[r²SCAN+rVV10] Br₃LiSn (P6₃, hexagonal): net magnetization = 0.00 μB per atom
[r²SCAN+rVV10] Cl₄InTl₃ (Pmmn, orthorhombic): net magnetization = 0.00 μB per atom
[rev-vdW-DF2] As₄TaW (Cm, monoclinic): net magnetization = 0.00 μB per atom
[r²SCAN+D4] 2H-tungsten(IV) selenide (P6₃/mmc, hexagonal): net magnetization = 0.00 μB per atom
[PBEsol] MgAuGa4 (I4/mcm): net magnetization = 0.00 μB per atom
[r2SCAN] AcInSb₂ (Cmcm, orthorhombic): net magnetization = 0.00 μB per atom
[vdW-DF3-opt2] ilmenite-type zinc metatitanate: net magnetization = 0.00 μB per atom
[r2SCAN] tantalum(IV) carbide (P6₃/mmc, hexagonal): net magnetization = 0.00 μB per atom
[r2SCAN] KCuAu2S2 (P21/m): net magnetization = 0.00 μB per atom
[r2SCAN] F₆LuPbTl (F4̄3m, cubic): net magnetization = 0.00 μB per atom
[r²SCAN+rVV10] K3Ta2AsS11 (Cc): net magnetization = 0.00 μB per atom
[r²SCAN+D4] O₄TeTi (C2/c, monoclinic): net magnetization = 0.00 μB per atom
[r2SCAN] cubic Laves phase Be₂Ta: net magnetization = 0.00 μB per atom
[HSE06+D3] NH4InCl4 (I41/a): net magnetization = 0.00 μB per atom
[r2SCAN] Li5S2Cl (R3m): net magnetization = 0.00 μB per atom
[r²SCAN+rVV10] Mg(ClO2)2 (C2/m): net magnetization = 0.00 μB per atom
[r2SCAN] C₆La (P6₃/mmc, hexagonal): net magnetization = 0.00 μB per atom
[r2SCAN] technetium(VI) oxide (P4/nmm, tetragonal): net magnetization = 0.00 μB per atom
[r2SCAN] GaHfRh (P6̄2m, hexagonal): net magnetization = 0.00 μB per atom
[r²SCANh] K2ZrAs2O6 (R-3m): net magnetization = 0.00 μB per atom
[r²SCAN+rVV10] I₄SrZn (I222, orthorhombic): net magnetization = 0.00 μB per atom
[r²SCAN+rVV10] TiCuSb (F-43m): net magnetization = 0.00 μB per atom
[r2SCAN] BBeTc₂ (Amm2, orthorhombic): net magnetization = 0.00 μB per atom
[r²SCAN+rVV10] GeSSe₃SnSr (Ama2, orthorhombic): net magnetization = 0.00 μB per atom
[r2SCAN] KCuS2 (Cmcm): net magnetization = 0.00 μB per atom
[r²SCAN+rVV10] chlorine oxytrifluoride (P1̄, triclinic): net magnetization = 0.00 μB per atom
[r²SCAN+rVV10] AsIrMg (Pnma, orthorhombic): net magnetization = 0.00 μB per atom
[r2SCAN] C₂PdTh₂ (I4/mmm, tetragonal): net magnetization = 0.00 μB per atom
[PBEsol] ThPd2Si2 (I4/mmm): net magnetization = 0.00 μB per atom
[r2SCAN] adamite-type zinc hydroxide phosphate: net magnetization = 0.00 μB per atom
[r2SCAN] CdRhZn (P4/mmm, tetragonal): net magnetization = 0.00 μB per atom
[r2SCAN] Al₂Ba (P6/mmm, hexagonal): net magnetization = 0.00 μB per atom